crystal	system	method	remark	result
InGaZnO4 with an amorphous structure	O atom (bonded to 1 In, 2 Ga and 1 Zn; 2.67 Å from the defect) at an O vacancy holding two H (charge +2; as one H on metal and a hydroxyl; the missing O was bonded to 1 In, 1 Ga and 1 Zn; nearest metals Zn at 1.9 Å, Ga at 2.0 Å, In at 2.5 Å, Ga at 2.7 Å and Ga at 3.1 Å)	HSE06 on r²SCAN geometries	such values missed their lab check; a learned potential made the glass; the sign means little, as η is near 1	¹⁷O quadrupolar coupling constant C_Q -1.76 MHz
amorphous phase of In-Ga-Zn-O with 3:1:2 cation stoichiometry	O atom (bonded to 3 In and 1 Zn; 3.95 Å from the defect) at an O vacancy holding one H (charge +1; as H on metal; the missing O was bonded to 2 In, 1 Ga and 1 Zn; nearest metals In at 2.0 Å, In at 2.2 Å, Ga at 2.3 Å, Zn at 2.9 Å and Ga at 3.3 Å)	LAK on r²SCAN geometries	such values missed their lab check; a learned potential made the glass	¹⁷O quadrupolar coupling constant C_Q 1.29 MHz
amorphous In-Ga-Zn oxide (In:Ga:Zn = 10:1:1)	O atom (bonded to 4 In at 2.16 to 2.19 Å), defect-free, quenched sample 1	HSE06 on r²SCAN geometries	such values missed their lab check; a learned potential made the glass	¹⁷O quadrupolar coupling constant C_Q -1.56 MHz
amorphous phase of In-Ga-Zn-O with 5:1:6 cation stoichiometry	O atom (bonded to 1 In, 1 Ga and 1 Zn; to 2 In, 1 Ga and 1 Zn without the defect; 2.18 Å from the defect) at interstitial H (charge -1; as a hydroxyl; nearest metals Zn at 2.4 Å, In at 2.6 Å, In at 2.8 Å, In at 2.9 Å and In at 3.1 Å)	DFT (r2SCAN)	such values missed their lab check; a learned potential made the glass; metals trap two of the electrons, and in HSE06 such forms are almost never as stable as charge +1; includes a lasting rearrangement of the glass	¹⁷O quadrupolar coupling constant C_Q -2.01 MHz; quadrupole asymmetry parameter η 0.37
amorphous phase of In-Ga-Zn-O with 1:3:6 cation stoichiometry	O atom (of a hydroxyl; neighbours Zn at 1.93 Å (which has 4 O), Zn at 1.98 Å (4 O); H at 0.980 Å; 0.98 Å from the defect) at interstitial H (charge -1; as a hydroxyl; nearest metals Zn at 2.4 Å, Zn at 2.5 Å, Zn at 2.6 Å, Ga at 2.6 Å and Zn at 3.0 Å)	DFT (r2SCAN)	such values missed their lab check; a learned potential made the glass; metals trap two of the electrons, and in HSE06 such forms are almost never as stable as charge +1; includes a lasting rearrangement of the glass	¹⁷O quadrupolar coupling constant C_Q 5.91 MHz; quadrupole asymmetry parameter η 0.71
amorphous phase of In-Ga-Zn-O with 4:2:3 cation stoichiometry	O atom (bonded to 2 In and 2 Zn at 2.05 to 2.37 Å), quenched sample no. 1, free of defects	r²SCAN with semicore states	such values missed their lab check; a learned potential made the glass	¹⁷O quadrupolar coupling constant C_Q 1.98 MHz
amorphous phase of In-Ga-Zn-O with 2:1:1 cation stoichiometry	O atom (bonded to 3 In and 1 Ga; 3.26 Å from the defect) at an O vacancy holding two H (charge +2; as one H on metal and a hydroxyl; the missing O was bonded to 3 In; nearest metals In at 1.9 Å, In at 2.1 Å, In at 2.3 Å, In at 3.1 Å and Ga at 3.3 Å)	HSE06 on r²SCAN geometries	such values missed their lab check; a learned potential made the glass	¹⁷O quadrupolar coupling constant C_Q -2.24 MHz
amorphous phase of In-Ga-Zn-O with 1:3:2 cation stoichiometry	O atom (bonded to 1 In, 1 Ga and 1 Zn; 3.56 Å from the defect) at interstitial H (charge +1; as a hydroxyl; nearest metals Zn at 2.2 Å, Zn at 2.4 Å, Ga at 2.4 Å, Zn at 2.5 Å and Zn at 2.5 Å)	HSE06 on r²SCAN geometries	such values missed their lab check; a learned potential made the glass	¹⁷O quadrupolar coupling constant C_Q 5.33 MHz
amorphous phase of In-Ga-Zn-O with 2:2:1 cation stoichiometry	O atom (bonded to 2 In and 1 Zn; 3.61 Å from the defect) at interstitial H (charge +1; as a hydroxyl; nearest metals Ga at 2.4 Å, In at 2.5 Å, Ga at 2.5 Å, Zn at 2.6 Å and Ga at 2.9 Å)	DFT (r2SCAN)	such values missed their lab check; a learned potential made the glass	¹⁷O quadrupolar coupling constant C_Q 6.25 MHz; quadrupole asymmetry parameter η 0.39
amorphous phase of In-Ga-Zn-O with 3:1:1 cation stoichiometry	O atom (bonded to 2 In and 1 Ga; 3.55 Å from the defect) at an O vacancy (charge +2; the missing O was bonded to 2 In and 1 Zn; nearest metals In at 2.6 Å, In at 2.6 Å, Zn at 2.9 Å, Ga at 3.1 Å and In at 3.5 Å)	DFT (r2SCAN)	such values missed their lab check; a learned potential made the glass; includes a lasting rearrangement of the glass	¹⁷O quadrupolar coupling constant C_Q 5.50 MHz; quadrupole asymmetry parameter η 0.44
amorphous phase of In-Ga-Zn-O with 1:1:2 cation stoichiometry	O atom (bonded to 1 In, 1 Ga and 2 Zn; 3.52 Å from the defect) at an O vacancy (charge 0; the missing O was bonded to 2 In and 2 Zn; nearest metals Zn at 1.7 Å, In at 1.7 Å, In at 2.3 Å, Zn at 3.0 Å and Ga at 3.5 Å)	DFT (r2SCAN)	such values missed their lab check; a learned potential made the glass; the structure isn't a minimum in HSE06; the sign means little, as η is near 1	¹⁷O quadrupolar coupling constant C_Q -3.57 MHz; quadrupole asymmetry parameter η 0.90
Ga2O3 with an amorphous structure	O atom (bonded to 3 Ga at 1.83 to 1.99 Å) (the highest in coupling of 3 such), quenched sample no. 2, free of defects	DFT (r2SCAN)	such values missed their lab check; a learned potential made the glass	¹⁷O quadrupolar coupling constant C_Q 6.96 MHz; quadrupole asymmetry parameter η 0.31
amorphous phase of In-Ga-Zn-O with 1:2:1 cation stoichiometry	O atom (bonded to 2 In, 1 Ga and 1 Zn; to 1 In, 1 Ga and 1 Zn without the defect; 2.54 Å from the defect) at an O vacancy (charge 0; the missing O was bonded to 1 In, 2 Ga and 1 Zn; nearest metals Ga at 1.6 Å, In at 1.6 Å, Zn at 1.9 Å, Ga at 3.2 Å and Ga at 3.2 Å)	HSE06 on r²SCAN geometries	such values missed their lab check; a learned potential made the glass; includes a lasting rearrangement of the glass	¹⁷O quadrupolar coupling constant C_Q 2.76 MHz